Computed values

PBEsol+DMFT predicts that Fe8In (C2/m) has a largest lasting magnetic moment of any d shell in the paramagnetic regime of 2.000 μB and a max. instantaneous d moment of 2.455 μB.

PBEsol+DMFT predicts that Nb4N5 (I4/m) has a largest lasting magnetic moment of any d shell in the paramagnetic regime of 0.031 μB and a max. instantaneous d moment of 1.552 μB.

PBEsol+DMFT predicts that monoclinic Fe5Ga (C2/m) has a largest lasting magnetic moment of any d shell in the paramagnetic regime of 1.972 μB and a max. instantaneous d moment of 2.428 μB.

PBEsol+DMFT predicts that Heusler NbCo2Al (Fm-3m) has a largest lasting magnetic moment of any d shell in the paramagnetic regime of 0.569 μB and a max. instantaneous d moment of 1.709 μB.

PBEsol+DMFT gives P substituting for C in TiSiC2 (P-4m2) (12.5% P) a largest lasting magnetic moment of any d shell in the paramagnetic regime of 0.100 μB and a max. instantaneous d moment of 1.468 μB.

PBEsol+DMFT gives Cr3N (P312) a largest lasting magnetic moment of any d shell in the paramagnetic regime of 0.379 μB and a max. instantaneous d moment of 2.063 μB.

PBEsol+DMFT predicts that the (0 0 1) face of cubic Co4CuSe8 (F-43m) (film thickness 4.9 Å) has a largest lasting magnetic moment of any d shell in the paramagnetic regime of 0.322 μB, a max. instantaneous d moment of 1.494 μB and a quasiparticle mass enhancement of 1.394.

PBEsol+DMFT gives monoclinic PdNb2S6 (C2/m) a largest lasting magnetic moment of any d shell in the paramagnetic regime of 0.000 μB and a max. instantaneous d moment of 1.645 μB.

PBEsol+DMFT gives sodium on the iron site in tetragonal FeSi2 (P4/mmm) (x_Na = 12.5%) a largest lasting magnetic moment of any d shell in the paramagnetic regime of 0.402 μB and a max. instantaneous d moment of 1.623 μB.

PBEsol+DMFT gives cubic ZrRuCo4 (F-43m) a largest lasting magnetic moment of any d shell in the paramagnetic regime of 0.617 μB, a max. instantaneous d moment of 1.576 μB and a quasiparticle mass enhancement of 1.808.

PBEsol+DMFT predicts that titanium on the scandium site in tetragonal Sc2NiAl8 (P4/mmm) (sublattice concentration 1/8) has a largest lasting magnetic moment of any d shell in the paramagnetic regime of 0.123 μB and a max. instantaneous d moment of 1.657 μB.

PBEsol+DMFT gives a neutral missing cobalt atom in orthorhombic CaCoGa4 (Pmma) (24-atom host supercell) a largest lasting magnetic moment of any d shell in the paramagnetic regime of 0.073 μB and a max. instantaneous d moment of 1.362 μB.

PBEsol+DMFT gives a neutral rhodium antisite on the magnesium site in tetragonal MgMnRh2 (P4/mmm) (32-atom host supercell) a largest lasting magnetic moment of any d shell in the paramagnetic regime of 3.731 μB and a max. instantaneous d moment of 3.875 μB.

PBEsol+DMFT predicts that rhombohedral Zn2CrAl3O8 (R-3m) has a largest lasting magnetic moment of any d shell in the paramagnetic regime of 2.944 μB and a max. instantaneous d moment of 3.078 μB.

PBEsol+DMFT gives gold on the ruthenium site (site 1 of 2) in monoclinic PtRu2NiGe4 (Pm) (x_Au = 25%) a largest lasting magnetic moment of any d shell in the paramagnetic regime of 0.090 μB and a max. instantaneous d moment of 1.450 μB.

PBEsol+DMFT predicts that the (10-10) face of trigonal LaScPd2Ga2 (P-3m1) (film thickness 3.8 Å) has a largest lasting magnetic moment of any d shell in the paramagnetic regime of 0.010 μB, a max. instantaneous d moment of 0.716 μB and a quasiparticle mass enhancement of 1.005.

PBEsol+DMFT gives monoclinic Ni2Co8Pt (C2/m) a largest lasting magnetic moment of any d shell in the paramagnetic regime of 1.042 μB, a max. instantaneous d moment of 1.696 μB and a quasiparticle mass enhancement of 2.614.

PBEsol+DMFT predicts that La2Ir3NiP4 (P-4m2) has a largest lasting magnetic moment of any d shell in the paramagnetic regime of 0.117 μB and a max. instantaneous d moment of 0.996 μB.

PBEsol+DMFT predicts that rhombohedral Ti2CoAl (R3m) has a largest lasting magnetic moment of any d shell in the paramagnetic regime of 0.281 μB, a max. instantaneous d moment of 1.665 μB and a quasiparticle mass enhancement of 1.321.

PBEsol+DMFT gives oxygen on the hydrogen site in perovskite LiNiH3 (sublattice concentration 1/24) a largest lasting magnetic moment of any d shell in the paramagnetic regime of 0.099 μB and a max. instantaneous d moment of 1.028 μB.

PBEsol+DMFT gives Ti2NiPd5 (I4/mmm) a largest lasting magnetic moment of any d shell in the paramagnetic regime of 0.166 μB, a max. instantaneous d moment of 1.611 μB and a quasiparticle mass enhancement of 1.246.

PBEsol+DMFT predicts that a neutral Cu interstitial in Mn2ZnO6 (P-31m) (27-atom cell) has a largest lasting magnetic moment of any d shell in the paramagnetic regime of 2.635 μB and a max. instantaneous d moment of 2.934 μB.

PBEsol+DMFT gives a 2D sheet of trigonal MnPd2O6 (P-31m) (thickness of 2 layers) a largest lasting magnetic moment of any d shell in the paramagnetic regime of 2.938 μB and a max. instantaneous d moment of 3.137 μB.

PBEsol+DMFT gives magnesium on the manganese site in tetragonal Cs2MnF5 (P4/mmm) (sublattice concentration 1/4) (remark: not the ground state) a largest lasting magnetic moment of any d shell in the paramagnetic regime of 3.916 μB and a max. instantaneous d moment of 3.973 μB.